{"formula": "tetragonal Al2CuIr2NiTi2", "sg": "P-4m2", "case": "neutral nickel-on-aluminum antisite, 32 atoms/cell", "xc": "r²SCAN", "density of states within about 0.4 eV of the Fermi level [states/eV per atom]": 0.705}
{"formula": "monoclinic C3GeSi3Sn", "sg": "Pm", "case": "bismuth atom occupying a tin lattice site, 1 out of 4", "xc": "GGA-PBEsol", "density of states within about 0.4 eV of the Fermi level [states/eV per atom]": 0.101}
{"formula": "orthorhombic Ag2Au3Cu12Zn10", "sg": "Fmm2", "case": "middle impurity pair", "xc": "HSE", "density of states within about 0.4 eV of the Fermi level [states/eV per atom]": 0.248}
{"formula": "trigonal CSi11", "sg": "P3m1", "case": "germanium atom occupying a carbon lattice site, 1 out of 4", "xc": "r²SCAN", "density of states within about 0.4 eV of the Fermi level [states/eV per atom]": 0.070}
{"formula": "Heusler AlFe2Ti", "case": "neutral aluminum-on-iron antisite, 32 atoms/cell", "xc": "GGA-PBEsol", "density of states within about 0.4 eV of the Fermi level [states/eV per atom]": 0.917, "spin polarisation near the Fermi level [%]": -33.40, "net spin moment of the cell [μB]": 4.383, "largest spin moment on one atom [μB]": 0.632}
{"formula": "Zr2S3", "sg": "R-3", "xc": "GFN1-xTB (tight binding)", "remark": "doubtful: it relaxed to a cell whose proportions differ from the given one's by over 8%", "density of states within about 0.4 eV of the Fermi level [states/eV per atom]": 2.628}
{"formula": "Ru3CuAl6", "sg": "Amm2", "case": "neutral Al-on-Ru antisite (next to 9 Al, 4 Cu and 1 Ru), 30-atom cell", "xc": "r2SCAN+rVV10", "density of states within about 0.4 eV of the Fermi level [states/eV per atom]": 0.247}
{"formula": "cubic BRu6Ti2", "sg": "Fm-3m", "xc": "HSE", "density of states within about 0.4 eV of the Fermi level [states/eV per atom]": 0.749}
{"formula": "rhombohedral As3In5NSb", "sg": "R3m", "case": "silicon atom occupying an antimony lattice site, 1 out of 4", "xc": "r2SCAN+SOC", "remark": "doubtful", "density of states within about 0.4 eV of the Fermi level [states/eV per atom]": 0.126}
{"formula": "MnP-type nickel germanide(010) surface", "case": "slab thickness = 6.9 Å", "xc": "r2SCAN+rVV10", "density of states within about 0.4 eV of the Fermi level [states/eV per atom]": 0.493}
{"formula": "Y4AuGaO", "sg": "P21/m", "xc": "SCAN+rVV10", "density of states within about 0.4 eV of the Fermi level [states/eV per atom]": 0.378}
{"formula": "NbMoSe2Te2", "sg": "P-6m2", "xc": "r²SCAN", "density of states within about 0.4 eV of the Fermi level [states/eV per atom]": 0.600}
{"formula": "trigonal LiO9Ru2Sr3", "sg": "P-3", "case": "barium atom occupying a strontium lattice site (site 1 of 2), 1 out of 9", "xc": "vdW-DF2", "density of states within about 0.4 eV of the Fermi level [states/eV per atom]": 0.602}
{"formula": "Co2Pd3Ni2", "sg": "R3m", "xc": "rev-vdW-DF2", "density of states within about 0.4 eV of the Fermi level [states/eV per atom]": 1.292, "spin polarisation near the Fermi level [%]": -60.68, "largest spin moment on one atom [μB]": 1.895}
{"formula": "tetragonal Ba4IrSr5", "sg": "I4/mmm", "case": "neutral native iridium interstitial, 30 atoms/cell", "xc": "GGA-PBEsol", "density of states within about 0.4 eV of the Fermi level [states/eV per atom]": 1.078}
{"formula": "tetragonal MgMoRh2", "sg": "P4/mmm", "xc": "r2SCAN+SOC", "density of states within about 0.4 eV of the Fermi level [states/eV per atom]": 0.629}
{"formula": "Pt2B", "sg": "P63/mmc", "case": "Ni substituting for Pt, 1 in 16", "xc": "AM05", "density of states within about 0.4 eV of the Fermi level [states/eV per atom]": 0.507}
{"formula": "monoclinic HfNbTa", "sg": "Cm", "xc": "GGA-PBEsol", "density of states within about 0.4 eV of the Fermi level [states/eV per atom]": 1.264}
{"formula": "A15 InNb3", "case": "iron atom occupying a niobium lattice site, 1 out of 24", "xc": "GGA-PBEsol", "density of states within about 0.4 eV of the Fermi level [states/eV per atom]": 1.227, "spin polarisation near the Fermi level [%]": -5.42, "largest spin moment on one atom [μB]": 1.988}
{"formula": "tetragonal AlCaZn3", "sg": "I4mm", "case": "indium atom occupying a zinc lattice site (4-fold site), 1 out of 15", "xc": "AM05", "density of states within about 0.4 eV of the Fermi level [states/eV per atom]": 0.400}
{"formula": "monoclinic GeHf2Si7Ti2", "sg": "C2", "case": "zinc atom occupying a germanium lattice site, 1 out of 4", "xc": "GGA-PBEsol", "density of states within about 0.4 eV of the Fermi level [states/eV per atom]": 0.376}
{"formula": "monoclinic Fe2Pd5Pt5", "sg": "C2/m", "case": "zinc atom occupying a palladium lattice site (next to 2 Fe, 4 Pd and 6 Pt), 1 out of 15", "xc": "SOGGA11", "density of states within about 0.4 eV of the Fermi level [states/eV per atom]": 0.972, "spin polarisation near the Fermi level [%]": -15.31, "net spin moment of the cell [μB]": 25.68, "largest spin moment on one atom [μB]": 3.170}
{"formula": "monoclinic AsPd2Te", "sg": "P21/c", "xc": "vdW-DF-cx", "density of states within about 0.4 eV of the Fermi level [states/eV per atom]": 0.482}
{"formula": "trigonal As2AuTi6", "sg": "P31m", "case": "neutral interstitial carbon atom, 27 atoms/cell", "xc": "r²SCAN", "density of states within about 0.4 eV of the Fermi level [states/eV per atom]": 0.667}